{"formula": "Ti5In4", "sg": "I4/mmm", "case": "+6.75% shear strain between [100] and [001]", "xc": "PET-OMat-S (machine-learned potential)", "strain energy [meV/atom]": 13.38, "shear stress τ [GPa]": 3.758}